[GFN1-xTB (tight binding)] CSi3 in P3m1: near-Fermi-level density of states (DOS, window half-width ≈ 0.2 eV) = 0.048 states/eV per atom
[DFT-PBEsol] Co1 Ru5 in #187, cell parameters taken from Ru5Ir (remark: doubtful): near-Fermi-level density of states (DOS, window half-width ≈ 0.2 eV) = 0.953 states/eV per atom, highest spin magnetic moment among all atomic sites = 1.301 μB